First-principles data

C on O's site with added H near the interface of amorphous SiO2 on amorphous InGaZnO4, 1.2 Å into the amorphous SiO2 from interface 1 by HISS (remark: one site in one model; a metastable level in HSE06; its depth differs with its charge; the same calculation in HSE06 missed its lab check) => (+1/0) charge transition level above the a-InGaZnO$_{4}$ VBM 2.75 eV
oxygen vacancy with incorporated sulfur near the interface between amorphous Al$_{2}$O$_{3}$ and the amorphous InGaZnO$_{4}$ beneath it, in the amorphous Al$_{2}$O$_{3}$, 0.6 Å away from interface 1 by HSE (remark: one site in one model; a metastable level; the glass itself may hold the carrier; includes a wider rearrangement of the stack; its depth differs with its charge; this method missed its lab check) => (+5/+4) charge transition level above the a-InGaZnO$_{4}$ VBM 0.59 eV
C_O defect near the interface between amorphous HfO$_{2}$ and the amorphous InGaZnO$_{4}$ beneath it, in the amorphous InGaZnO$_{4}$, 3.1 Å away from interface 1 by HSE (remark: one site in one model; one charge is only metastable; the glass itself may hold the carrier; includes a wider rearrangement of the stack; an unsure charge correction; its depth differs with its charge; this method missed its lab check) => (+6/+4) charge transition level above the a-InGaZnO$_{4}$ VBM 3.28 eV, (+6/+2) charge transition level above the a-InGaZnO$_{4}$ VBM 3.05 eV